{"compound": "SnO2", "space_group": "Pnma", "system": "(001) surface, 16.9 Å film", "method": "r²SCAN+D3(BJ)", "IP [eV]": 8.42, "measured": "SnO2 (P42/mnm): ionisation energy 8.6 eV"}
{"compound": "Rb2LiCrI6", "space_group": "P-3m1", "system": "(10-10) surface, 13.6 Å film", "method": "HSE", "IP [eV]": 5.89}
{"compound": "(110) tetragonal MgSO4 surface", "space_group": "I41/amd, no. 141", "system": "7.0 Å film", "method": "GGA-PBEsol", "IP [eV]": 7.90}
{"compound": "ZrSnS2Se2", "space_group": "C2/m", "system": "sheet, 2 layers", "method": "HSE06+D3", "IP [eV]": 6.69}
{"compound": "K2TlBr3", "space_group": "Immm", "system": "(001) surface, 20.9 Å film", "method": "GGA-PBEsol", "IP [eV]": 4.83}
{"compound": "Na3BrI2", "space_group": "I4/mmm", "system": "(110) surface, 12.6 Å film", "method": "WC", "IP [eV]": 6.14}
{"compound": "orthorhombic SrMg2O3 (strontium magnesium oxide)", "space_group": "Immm, no. 71", "system": "(010) slab, 6.2 Å film", "method": "r²SCAN+D3(BJ)-ATM", "IP [eV]": 4.11}
{"compound": "Si2Se", "system": "S_{Se} in a sheet, 1 in 16", "method": "HISS", "IP [eV]": 5.55}